r2SCAN ΔSCF on r2SCAN+rVV10 geometries gives a C atom (in C10H23MoN3; bonded to 3 H and C; one of 6 alike) of the adsorbed product of the step O-Mo(NtBu)2(NMe2)* + O → O-Mo(NtBu)2(NMeCH2)* + OH (earlier: Mo(NtBu)2(NMe2)2 binds at O-H and loses NMe2 as HNMe2) on (101)-oriented α-cristobalite SiO2 with a single-silanol surface concentration of 4.9 × 10¹⁴ cm⁻² (coverage 0.61 per nm²) (remark: not checked against measurements; the product may have lower forms) a core-level C 1s binding-energy shift (relative to C bonded to 3 H and C in gaseous Mo(NtBu)2(NMe2)2) of 0.04 eV, an initial-state part of the C 1s shift (relative to C bonded to 3 H and C in gaseous Mo(NtBu)2(NMe2)2) of 0.55 eV and a final-state (screening) part of the C 1s shift (relative to C bonded to 3 H and C in gaseous Mo(NtBu)2(NMe2)2) of -0.51 eV.
r2SCAN on r2SCAN+rVV10 geometries gives an O atom (bonded to H and C, and to Ir of the surface) of intact adsorbed CF3COOH on bare Ir(111) (coverage 0.98 per nm²) a Bader charge on O in the ground state of -1.07 e, a final-state Bader charge of O, including the core-hole charge of -0.74 e and an adsorbate Bader electron gain in the core-hole state (overstates charge transfer) of 0.58.
ωB97M-V//r2SCAN+rVV10 gives the etch step (*N)SiF3 + PF5(g) → *N(PF4) + SiF4(g) (PF5 breaking the last Si-N back bond; once the site has reacted with 2 HF; the site also has a dative bond) on β-Si3N4(0001) surface with 6.0 NH2 and 6.0 NH groups per nm² (1.50 nm² cell) (remark: r2SCAN+rVV10 missed its lab check on barriers; a higher saddle may lie on the way; other bonds change too; the reference surface relaxed to a lower form) an activation energy E_a, referenced to the adsorbed state of 1.67 eV, a transition-state energy relative to the separated reactants of 1.35 eV and an E_a,overall (largest rise from any state to a later one, incl. desorption) of 1.67 eV.
r2SCAN with semicore states predicts that an O atom (bonded to 4 In at 2.14 to 2.23 Å) (the higher in coupling of 2 such) in a-In2O3 (defect-free, quenched sample 3) (remark: such values missed their lab check; a learned potential made the glass; the sign means little, as η is near 1) has a C_Q(¹⁷O) of 1.59 MHz.